First-principles data

amorphous InGaZnO$_4$ (a-InGaZnO$_4$), Ga atom (neighbours O at 1.79, 1.80 and 1.90 Å; H at 1.62 Å; nearest metal Zn at 3.00 Å; 1.62 Å from the defect) at an O vacancy holding two H (charge 0; as two H on metals; the missing O was bonded to 2 Ga and 1 Zn; nearest metals Ga at 1.7 Å, Ga at 1.9 Å, Zn at 2.0 Å, Zn at 3.8 Å and In at 3.9 Å) | HSE06 ΔSCF on r²SCAN geometries (remark: not checked against measurements; a learned potential made the glass) | XPS chemical shift ΔE$_b$ of the Ga 2p level relative to its mean in the defect-free film 0.20 eV